- 3R-WS2 (R3m, No. 160), sheet, number of layers: 3: LDA (VWN) hole eff. mass (directional harmonic avg.) 0.693 m0
- V3C2F (P-4m2, No. 115), Sn substitutional on vanadium (Sn_V) (4-fold site), with 8.33% tin: DFT-PBE near-Fermi-level density of states (DOS, window half-width ≈ 0.4 eV) 0.780 states/eV per atom, spin polarization ratio near the Fermi energy 14.82 %, net magnetic moment of the simulation cell (spin only) 4.969 μ_B, largest atomic spin magnetic moment 0.683 μ_B
- Mg5Zn2O7 (C2/m, No. 12): DFT-r2SCAN hole eff. mass (directional harmonic avg.) 1.578 m0
- Mo2WO9 (Cmmm): DFT-r2SCAN avg. distance from Mo to its 6 NNs 1.897 Å
- CrBr2 (C2/m, No. 12), sheet, number of layers: 4: DFT-HSE06 (remark: not the ground state) ionization potential (IP) 6.33 eV
- PtS(101) slab (P42/mmc, No. 131), slab thickness = 12.1 Å: PET-OMat-S (machine-learned potential) surface formation energy 0.81 J m-2
- SnGe4STe4 (Cm, No. 8), neutral Te-site vacancy (V_Te) (site 1 of 4), 30-site supercell: RPBE computed HOMO-LUMO energy gap ΔEHL 0.000 eV
- HfZrN2(100) slab (Pmmn, No. 59), slab thickness = 4.7 Å: DFT-PBEsol surface formation energy 2.79 J m-2
- CuPt-ordered InGaSb2 (R3m): PBE+D3(BJ) (remark: doubtful) near-Fermi-level density of states (DOS, window half-width ≈ 0.2 eV) 0.018 states/eV per atom
- HgZn2SeTe2 (P3m1): DFT-PBEsol lowest ω_opt(Γ) (< 0 if imaginary) 22.52 cm^-1
- ThSi2-type BaGe2(110) slab, slab thickness = 10.0 Å: BLYP work function 2.51 eV
- PtPdGeSi(100) slab (Pmn21, No. 31), slab thickness = 7.2 Å: DFT-PBEsol (remark: doubtful: it includes the strain energy of another functional's geometry) surface formation energy 1.59 J m-2
- CsK2Na (P4/mmm, No. 123): DFT-PBEsol (remark: doubtful) length of lattice vector c 10.93 Å
- BaSrNb2O6 (Cmmm, No. 65), neutral O-site vacancy (V_O) (site 2 of 2), 30-atom cell, chemical potentials of the pure elements: MACE-MPA-0 (machine-learned potential) formation energy E_f 5.65 eV
- Ta2F (Fmmm), Se substituting for F, 1 in 12: rev-vdW-DF2 (remark: doubtful: it includes the strain energy of another functional's geometry) ΔE_sub 2.59 eV
- TaNbN2(11-20) slab (P-6m2, No. 187), slab thickness = 4.4 Å: DFT-PBE (remark: doubtful: it includes the strain energy of another functional's geometry) surface formation energy 3.01 J m-2